First-principles data

NH4CuCl3 (No. 115) | HSE | sizes of the largest moments within atomic spheres (Cu): 0.67 μB